Within r²SCAN, an O atom (bonded to 2 In and 1 Zn at 1.88 to 2.07 Å) in melt-quenched amorphous InGaZnO4 (quench rate 270 K/ps) (non-defective cell, melt-quench realization 8) (remark: such values missed their lab check; a learned potential made the glass) is found to have an electric quadrupole coupling constant C_Q of the O-17 nucleus of 5.05 MHz and an EFG tensor asymmetry of 0.61.
An O atom (bonded to 2 In and 1 Zn at 1.90 to 2.08 Å) in a-In–Ga–Zn–O with cation ratio In:Ga:Zn = 5:1:3 (non-defective cell, melt-quench realization 3) was studied in LAK on r²SCAN geometries (remark: such values missed their lab check; a learned potential made the glass), where its electric quadrupole coupling constant C_Q of the O-17 nucleus equals 3.17 MHz.
An O atom (bonded to 3 In and 1 Zn; 3.63 Å from the defect) at an O vacancy (charge +2; the missing O was bonded to 1 In and 3 Zn; nearest metals Zn at 2.2 Å, In at 2.3 Å, Zn at 2.5 Å, Zn at 2.5 Å and Zn at 3.4 Å) in a-In–Ga–Zn–O with cation ratio In:Ga:Zn = 3:1:2 was studied in HSE06 on r²SCAN geometries (remark: such values missed their lab check; a learned potential made the glass), where its electric quadrupole coupling constant C_Q of the O-17 nucleus equals 1.57 MHz.
An O atom (bonded to 4 Zn; 1.93 Å from the defect) at interstitial H (charge +1; as a hydroxyl; nearest metals Zn at 2.5 Å, Zn at 2.5 Å, Zn at 2.6 Å, Zn at 2.6 Å and Zn at 2.6 Å) in indium zinc oxide (amorphous, 1 In per 3 Zn) was studied in LAK on r²SCAN geometries (remark: such values missed their lab check; a learned potential made the glass; includes a lasting rearrangement of the glass), where its electric quadrupole coupling constant C_Q of the O-17 nucleus equals 2.56 MHz.
Within r²SCAN, an O atom (bonded to 3 Zn; 3.22 Å from the defect) at an O vacancy holding one H (charge +1; as H on metal; the missing O was bonded to 2 Ga and 2 Zn; nearest metals Ga at 1.8 Å, Zn at 2.0 Å, Ga at 2.5 Å, Zn at 2.7 Å and Zn at 2.9 Å) in gallium zinc oxide (amorphous, 1 Ga per 1 Zn) (remark: such values missed their lab check; a learned potential made the glass) is found to have an electric quadrupole coupling constant C_Q of the O-17 nucleus of 4.33 MHz and an EFG tensor asymmetry of 0.74.
Within r²SCAN, an O atom (bonded to 2 In and 1 Ga; 3.94 Å from the defect) at interstitial H (charge +1; as a hydroxyl; nearest metals In at 2.4 Å, In at 2.6 Å, In at 2.7 Å, Zn at 2.7 Å and In at 3.1 Å) in amorphous In-Ga-Zn oxide (In:Ga:Zn = 4:1:1) (remark: such values missed their lab check; a learned potential made the glass) is found to have an electric quadrupole coupling constant C_Q of the O-17 nucleus of 5.31 MHz and an EFG tensor asymmetry of 0.01.
Within HSE06 on r²SCAN geometries, an O atom (bonded to 2 In and 1 Zn; 3.42 Å from the defect) at interstitial H (charge -1; as a hydroxyl; nearest metals Zn at 2.4 Å, Ga at 2.9 Å, In at 2.9 Å, In at 2.9 Å and In at 3.0 Å) in a-In–Ga–Zn–O with cation ratio In:Ga:Zn = 2:1:1 (remark: such values missed their lab check; a learned potential made the glass; it may ionize in a larger cell; metals trap two of the electrons, and in HSE06 such forms are almost never as stable as charge +1) is found to have an electric quadrupole coupling constant C_Q of the O-17 nucleus of 2.46 MHz.
An O atom (bonded to 1 In, 1 Ga and 2 Zn at 1.81 to 2.34 Å) in amorphous In-Ga-Zn oxide (In:Ga:Zn = 1:3:6) (defect-free, quenched sample 4) was studied in LAK on r²SCAN geometries (remark: such values missed their lab check; a learned potential made the glass), where its electric quadrupole coupling constant C_Q of the O-17 nucleus equals -3.43 MHz.
An O atom (bonded to 4 Zn; 3.02 Å from the defect) at interstitial H (charge -1; as H on metal; nearest metals Zn at 1.6 Å, Zn at 1.7 Å, Zn at 2.2 Å, Zn at 2.8 Å and Zn at 3.2 Å) in gallium zinc oxide (amorphous, 1 Ga per 5 Zn) was studied in HSE06 on r²SCAN geometries (remark: such values missed their lab check; a learned potential made the glass; usually not the lowest form at this charge; includes a lasting rearrangement of the glass), where its electric quadrupole coupling constant C_Q of the O-17 nucleus equals 4.09 MHz.
An O atom (bonded to 3 In and 1 Zn at 2.11 to 2.24 Å) in a-In–Ga–Zn–O with cation ratio In:Ga:Zn = 10:1:1 (non-defective cell, melt-quench realization 1) was studied in HSE06 on r²SCAN geometries (remark: such values missed their lab check; a learned potential made the glass), where its electric quadrupole coupling constant C_Q of the O-17 nucleus equals 3.77 MHz.
An O atom (bonded to 1 In and 2 Zn; to 2 In and 2 Zn without the defect; 3.48 Å from the defect) at interstitial H (charge -1; as a hydroxyl; nearest metals Zn at 2.3 Å, Zn at 2.4 Å, Zn at 2.5 Å, In at 2.8 Å and Zn at 3.0 Å) in indium zinc oxide (amorphous, 1 In per 2 Zn) was studied in r²SCAN (remark: such values missed their lab check; a learned potential made the glass; metals trap two of the electrons, and in HSE06 such forms are almost never as stable as charge +1), where its electric quadrupole coupling constant C_Q of the O-17 nucleus equals 3.50 MHz and its EFG tensor asymmetry equals 0.29.
Within LAK on r²SCAN geometries, an O atom (bonded to 3 Ga at 1.81 to 1.94 Å) in amorphous In-Ga-Zn oxide (In:Ga:Zn = 1:4:1) (defect-free, quenched sample 2) (remark: such values missed their lab check; a learned potential made the glass) is found to have an electric quadrupole coupling constant C_Q of the O-17 nucleus of 3.37 MHz.
An O atom (bonded to 2 In and 1 Ga; to 3 In and 1 Ga without the defect; 2.71 Å from the defect) at an O vacancy (charge 0; the missing O was bonded to 1 In and 2 Ga; nearest metals Ga at 2.0 Å, In at 2.1 Å, Ga at 2.3 Å, In at 2.4 Å and In at 3.2 Å) in indium gallium oxide (amorphous, 2 In per 1 Ga) was studied in HSE06 on r²SCAN geometries (remark: such values missed their lab check; a learned potential made the glass; the sign means little, as η is near 1), where its electric quadrupole coupling constant C_Q of the O-17 nucleus equals -5.14 MHz.
An O atom (bonded to 1 Ga and 3 Zn; 3.76 Å from the defect) at interstitial H (charge +1; as a hydroxyl; nearest metals Zn at 2.3 Å, Zn at 2.4 Å, Zn at 2.8 Å, In at 2.9 Å and Zn at 2.9 Å) in amorphous In-Ga-Zn oxide (In:Ga:Zn = 4:2:3) was studied in LAK on r²SCAN geometries (remark: such values missed their lab check; a learned potential made the glass), where its electric quadrupole coupling constant C_Q of the O-17 nucleus equals 3.76 MHz.
An O atom (bonded to 2 In and 2 Zn; to 2 In and 1 Zn without the defect; 3.43 Å from the defect) at interstitial H (charge -1; as a hydroxyl; nearest metals Zn at 2.1 Å, In at 2.4 Å, Zn at 2.5 Å, Zn at 2.6 Å and Zn at 2.9 Å) in a-In–Ga–Zn–O with cation ratio In:Ga:Zn = 5:1:6 was studied in LAK on r²SCAN geometries (remark: such values missed their lab check; a learned potential made the glass; the structure isn't a minimum in HSE06; it may ionize in a larger cell; metals trap two of the electrons, and in HSE06 such forms are almost never as stable as charge +1; includes a lasting rearrangement of the glass), where its electric quadrupole coupling constant C_Q of the O-17 nucleus equals -1.73 MHz.
An O atom (bonded to 4 In; 2.69 Å from the defect) at interstitial H (charge +1; as a hydroxyl; nearest metals In at 2.5 Å, In at 2.7 Å, In at 2.7 Å, In at 2.9 Å and In at 3.2 Å) in indium gallium oxide (amorphous, 3 In per 1 Ga) was studied in r²SCAN (remark: such values missed their lab check; a learned potential made the glass), where its electric quadrupole coupling constant C_Q of the O-17 nucleus equals -2.47 MHz and its EFG tensor asymmetry equals 0.75.
An O atom (bonded to 1 In and 2 Ga; 3.33 Å from the defect) at interstitial H (charge -1; as a hydroxyl; nearest metals Ga at 2.5 Å, In at 2.6 Å, Ga at 2.8 Å, In at 3.2 Å and In at 3.3 Å) in indium gallium oxide (amorphous, 1 In per 1 Ga) was studied in HSE06 on r²SCAN geometries (remark: such values missed their lab check; a learned potential made the glass; metals trap two of the electrons, and in HSE06 such forms are almost never as stable as charge +1), where its electric quadrupole coupling constant C_Q of the O-17 nucleus equals 4.61 MHz.
Within HSE06 on r²SCAN geometries, an O atom (bonded to 4 In; 3.28 Å from the defect) at an O vacancy holding one H (charge -1; as H on metal; the missing O was bonded to 3 In; nearest metals In at 1.4 Å, In at 1.9 Å, In at 2.3 Å, In at 3.1 Å and In at 3.8 Å) in amorphous In2O3 (remark: such values missed their lab check; a learned potential made the glass; metals trap two of the electrons, and in HSE06 such forms are almost never as stable as charge +1) is found to have an electric quadrupole coupling constant C_Q of the O-17 nucleus of 4.12 MHz.
Within LAK on r²SCAN geometries, an O atom (bonded to 3 Ga; to 4 Ga without the defect; 3.26 Å from the defect) at an O vacancy (charge +2; the missing O was bonded to 3 Ga; nearest metals Ga at 2.2 Å, Ga at 2.4 Å, Ga at 2.7 Å, Ga at 3.4 Å and Ga at 3.5 Å) in amorphous Ga2O3 (a-Ga2O3) (remark: such values missed their lab check; a learned potential made the glass) is found to have an electric quadrupole coupling constant C_Q of the O-17 nucleus of 3.53 MHz.
Within HSE06 on r²SCAN geometries, an O atom (bonded to 2 In and 1 Ga; 1.76 Å from the defect) at interstitial H (charge -1; as a hydroxyl; nearest metals In at 2.6 Å, In at 2.7 Å, In at 2.9 Å, In at 2.9 Å and Ga at 3.2 Å) in amorphous In-Ga-Zn oxide (In:Ga:Zn = 3:2:1) (remark: such values missed their lab check; a learned potential made the glass; it may ionize in a larger cell; metals trap two of the electrons, and in HSE06 such forms are almost never as stable as charge +1) is found to have an electric quadrupole coupling constant C_Q of the O-17 nucleus of 5.14 MHz.
Within LAK on r²SCAN geometries, an O atom (bonded to 2 In and 1 Zn; to 3 In and 1 Zn without the defect; 3.63 Å from the defect) at an O vacancy holding one H (charge -1; as H on metal; the missing O was bonded to 2 In and 1 Zn; nearest metals In at 1.6 Å, In at 1.8 Å, Zn at 2.3 Å, In at 3.2 Å and In at 3.3 Å) in indium zinc oxide (amorphous, 1 In per 1 Zn) (remark: such values missed their lab check; a learned potential made the glass; the structure isn't a minimum in HSE06; it may ionize in a larger cell; metals trap two of the electrons, and in HSE06 such forms are almost never as stable as charge +1; the sign means little, as η is near 1) is found to have an electric quadrupole coupling constant C_Q of the O-17 nucleus of -3.12 MHz.
Within LAK on r²SCAN geometries, an O atom (bonded to 4 In; 2.85 Å from the defect) at interstitial H (charge -1; as a hydroxyl; nearest metals In at 2.6 Å, Zn at 2.7 Å, In at 2.7 Å, In at 2.7 Å and Zn at 2.8 Å) in indium zinc oxide (amorphous, 2 In per 1 Zn) (remark: such values missed their lab check; a learned potential made the glass; it may ionize in a larger cell; metals trap two of the electrons, and in HSE06 such forms are almost never as stable as charge +1) is found to have an electric quadrupole coupling constant C_Q of the O-17 nucleus of 1.73 MHz.
Within LAK on r²SCAN geometries, an O atom (bonded to 2 Ga and 1 Zn at 1.86 to 1.99 Å) in a-In–Ga–Zn–O with cation ratio In:Ga:Zn = 1:3:2 (non-defective cell, melt-quench realization 3) (remark: such values missed their lab check; a learned potential made the glass) is found to have an electric quadrupole coupling constant C_Q of the O-17 nucleus of 4.11 MHz.
Within r²SCAN, an O atom (bonded to 3 In and 1 Zn; 3.22 Å from the defect) at an O vacancy (charge +2; the missing O was bonded to 1 In and 2 Ga; nearest metals Ga at 2.6 Å, In at 2.7 Å, Ga at 2.8 Å, Zn at 3.3 Å and Ga at 3.3 Å) in amorphous In-Ga-Zn oxide (In:Ga:Zn = 2:1:2) (remark: such values missed their lab check; a learned potential made the glass) is found to have an electric quadrupole coupling constant C_Q of the O-17 nucleus of 3.14 MHz and an EFG tensor asymmetry of 0.71.
Within LAK on r²SCAN geometries, an O atom (bonded to 2 Ga and 1 Zn; 2.77 Å from the defect) at an O vacancy holding one H (charge -1; as H on metal; the missing O was bonded to 1 In, 1 Ga and 2 Zn; nearest metals Zn at 1.6 Å, In at 1.6 Å, Zn at 2.1 Å, Zn at 2.4 Å and Ga at 2.9 Å) in a-In–Ga–Zn–O with cation ratio In:Ga:Zn = 1:1:4 (remark: such values missed their lab check; a learned potential made the glass; it may ionize in a larger cell; metals trap two of the electrons, and in HSE06 such forms are almost never as stable as charge +1) is found to have an electric quadrupole coupling constant C_Q of the O-17 nucleus of 4.68 MHz.
An O atom (bonded to 3 Ga and 1 Zn; 3.23 Å from the defect) at interstitial H (charge -1; as H on metal; nearest metals Zn at 1.7 Å, Zn at 1.8 Å, Zn at 1.9 Å, Ga at 3.1 Å and Ga at 3.5 Å) in amorphous Ga-Zn oxide (Ga:Zn = 2:1) was studied in r²SCAN (remark: such values missed their lab check; a learned potential made the glass; usually not the lowest form at this charge; includes a lasting rearrangement of the glass), where its electric quadrupole coupling constant C_Q of the O-17 nucleus equals -1.91 MHz and its EFG tensor asymmetry equals 0.49.